Ir (iridium) (Fm-3m, cubic), brittle cleavage along a (111) sheet of Zn solutes occupying Ir lattice sites, 3.91 Zn per nm² or 1 per 4 primitive cells of the plane, neutral cell, cut between atomic planes 2.22 Å apart
functional: r2SCAN+rVV10 on r2SCAN geometries
remark: not checked against measurements
relaxed work of separation W_sep (both surfaces combined): 5.70 J m⁻²